Computed values

Task: estimate the r2SCAN+rVV10 result for SrCoOSe in #186.
Answer: total magnetic moment per atom 0.00 μ_B/atom

Task: estimate the G0W0 with the Wannier-Mott model (from r2SCAN) result for Y3AlSe6 in #36 (remark: with the binding by the Wannier-Mott model).
Answer: calculated E_g^opt (G0W0+BSE) 3.08 eV and G0W0-BSE energy of the first direct exciton 3.08 eV

Q: What does r2SCAN give for Pr3Re2O9 in P-1?
A: The formation energy per atom is -2.83 eV atom⁻¹.

Task: estimate the r2SCAN+rVV10 result for SrCaSi in #62.
Answer: calculated density 2.88 g/cm3, E_hull (compound itself excluded from the hull) -20 meV atom⁻¹ and E_coh per atom 3.55 eV atom⁻¹